First-principles data

Compound, Space group, System, Functional, Result
Li₂SiTeO₆, "R3, #146", -, HSE06 hybrid DFT, calculated lowest direct bandgap 5.959 eV; hole conductivity effective mass (directional harmonic mean) 3.042 m_e; G_Hill 42.02 GPa; VRH-averaged elastic modulus E 109.7 GPa; C11 326.7 GPa; C12 116.7 GPa
InMoIr₂, "P4/mmm, #123", -, DFT (PBEsol), cell volume per atom 16 A^3/atom
NpCuPO, "P4/nmm, #129", uniaxial [001] strain of +0.8%, r2SCAN meta-GGA, N(E) within ~0.2 eV of E_F 0.436 states/eV per atom; electron spin polarization in an energy window around E_F 89.31 %; maximum local spin moment 3.161 μ_B
Fe₇Mn, "Pmmm, #47", -, DFT (PBEsol), net magnetization 1.9 μ_B/atom